DFT results

Compound & Case & Functional & Remark & Result \\
\hline
the aqueous cleavage of the Ge-Ge bond of Ge(GeH3)2F-GeH3 (a cluster model of germanium) by HF2⁻ & 3 further explicit waters, etchant at 1 mol/L, associative path & ωB97M-V/SMD//B3LYP-D4 & this method missed its lab check; in ωB97M-V/SMD it lies below a neighboring minimum, so is no barrier from that side & Gibbs energy of the second transition state relative to the separated reactants (Ge-F forms, Ge-Ge breaks and H transfer, 25 °C) 123.0 kJ/mol; free energy of the H-transfer transition state TS3 relative to the isolated reactants at 25 °C 121.4 kJ/mol \\
Si-N bond breaking by HF(aq) plus H$_{3}$O⁺(aq) in SiCN modeled as a Si(CH$_{3}$)(OH)$_{2}$-NHSiH$_{3}$ cluster & 3 further explicit waters, etchant at 1 mol/L, its parts already together, associative path & ωB97M-V/SMD//B3LYP-D4 & this method missed its lab check; in ωB97M-V/SMD it lies below a neighboring minimum, so is no barrier from that side & relative free energy of the second transition structure (H transfer) at 25 °C, with the sum of the isolated reactants set to zero -8.3 kJ/mol; Gibbs free energy of TS3 (Si-N bond cleavage and H transfer) relative to the separated reactants at 25 °C -8.6 kJ/mol \\
the aqueous cleavage of the Ge-Ge bond of GeH(GeH3)F-GeH3 (a cluster model of germanium) by F⁻ & 3 further explicit waters, etchant at 1 mol/L, associative path & PBE0-D3(BJ)/SMD//B3LYP-D4 & this method missed its lab check; in ωB97M-V/SMD it lies below a neighboring minimum, so is no barrier from that side & Gibbs energy of the second transition state relative to the separated reactants (Ge-O forms and Ge-Ge breaks, 25 °C) 127.1 kJ/mol \\
acid hydrolysis of the Si–O bond in Si(OH)$_{3}$-OTi(OH)$_{3}$ (titanium silicate cluster model) with H$_{3}$O⁺ in aqueous solution & 3 further explicit waters, etchant at 1 mol/L, associative path & PBE0-D3(BJ)/SMD//B3LYP-D4 & this method missed its lab check; in ωB97M-V/SMD it lies below a neighboring minimum, so is no barrier from that side; includes the metal's uptake of water; the metal may hold too few waters; forms with a further bridge, which can be much lower, were left out & relative free energy of the second transition structure (H transfer) at 25 °C, with the sum of the isolated reactants set to zero 63.1 kJ/mol \\
aqueous cleavage of the B-O bond of B(OH)2-OPO(OH)2 (a cluster model of borophosphosilicate glass) by water (helped by H3PO4) & 3 further explicit waters, etchant at 1 mol/L, associative path & r2SCAN-D4/SMD//B3LYP-D4 & this method missed its lab check; in ωB97M-V/SMD it lies below a neighboring minimum, so is no barrier from that side & relative free energy of the second transition structure (H transfer) at 25 °C, with the sum of the isolated reactants set to zero -17.3 kJ/mol \\
hydrolysis of Si(OH)$_{2}$F–OSi(OH)$_{3}$ (a cluster mimicking SiO$_{2}$) at the Si–O bond promoted by H$_{3}$PO$_{4}$(aq) & 3 further explicit waters, etchant at 1 mol/L, associative path & r2SCAN-D4/SMD//B3LYP-D4 & this method missed its lab check; in ωB97M-V/SMD it lies below a neighboring minimum, so is no barrier from that side & Gibbs free energy of TS2 (2 H transfers) relative to the separated reactants at 25 °C 33.2 kJ/mol; ΔG(separated reactants → Si-O cleavage TS3) at 25 °C 41.2 kJ/mol \\
Ga–As bond scission in Ga(OH)$_{2}$(H$_{2}$O)-AsH$_{2}$, a molecular model of GaAs, via acidic hydrolysis with H$_{3}$O⁺ in water & 6 further explicit waters, etchant at 1 mol/L, hydrolysis & ωB97M-V/C-PCM//B3LYP-D4 & this method missed its lab check; in ωB97M-V/SMD it lies below a neighboring minimum, so is no barrier from that side; includes the metal's uptake of water; the metal may hold too few waters & ΔG of TS2 vs. separated reactants (Ga–As cleavage, 25 °C) 3.5 kJ/mol \\
aqueous cleavage of the Si-O bond of SiH(SiH3)2-OH (a cluster model of silicon) by HF with H3O⁺ & 3 further explicit waters, etchant at 1 mol/L, its parts already together, associative path & PBE0-D3(BJ)/SMD//B3LYP-D4 & this method missed its lab check; no saddle was found, so a constrained structure stands in for it & ΔG of TS2 vs. separated reactants (Si–O cleavage, 25 °C) 36.4 kJ/mol \\
cleavage of the Si–N bond by aqueous F⁻ in the Si(NH$_{2}$)$_{3}$-N(CH$_{3}$)$_{2}$ cluster model of SiCN & 3 further explicit waters, etchant at 1 mol/L, associative path & r2SCAN-D4/SMD//B3LYP-D4 & this method missed its lab check; in ωB97M-V/SMD it lies below a neighboring minimum, so is no barrier from that side & relative free energy of the second transition structure (H transfer) at 25 °C, with the sum of the isolated reactants set to zero 35.4 kJ/mol \\
Hf-O bond breaking by H$_{3}$PO$_{4}$(aq) in HfO$_{2}$ modeled as a Hf(OH)$_{2}$F-OHf(OH)$_{3}$ cluster & 3 further explicit waters, etchant at 1 mol/L, a path on which the metal first binds the new group & ωB97M-V/SMD//B3LYP-D4 & this method missed its lab check; in ωB97M-V/SMD it lies below a neighboring minimum, so is no barrier from that side; includes the metal's uptake of water; the metal may hold too few waters; forms with a further bridge, which can be much lower, were left out & relative free energy of the second transition structure (H transfer) at 25 °C, with the sum of the isolated reactants set to zero -92.3 kJ/mol \\
Ga–P bond scission in Ga(OH)$_{2}$(H$_{2}$O)-PH$_{2}$, a molecular model of GaP, via acidic hydrolysis with H$_{3}$O⁺ in water & 6 further explicit waters, etchant at 1 mol/L, hydrolysis & r2SCAN-D4/SMD//B3LYP-D4 & this method missed its lab check; in ωB97M-V/SMD it lies below a neighboring minimum, so is no barrier from that side; includes the metal's uptake of water; the metal may hold too few waters & ΔG of TS2 vs. separated reactants (Ga–P cleavage, 25 °C) -21.5 kJ/mol \\
aqueous oxidation of the Si-H bond of Si(SiH3)(PH2)(OH)-H (a cluster model of silicon with phosphorus) by HO2⁻ & 3 further explicit waters, etchant at 1 mol/L, multistep oxidation & ωB97M-V/SMD//B3LYP-D4 & this method missed its lab check; probably too high, as this functional overestimates saddles with a long O-O bond & relative Gibbs energy of TS2 at 25 °C (forming H-O, breaking Si-H and O-O, transferring H, separated reactants = 0) 50.9 kJ/mol \\